DFT results

formula & symmetry & method & surface energy γ [J m⁻²] \\
\hline
(01-11) trigonal HfTaC surface & P3m1, #156 & r²SCAN & 2.1 \\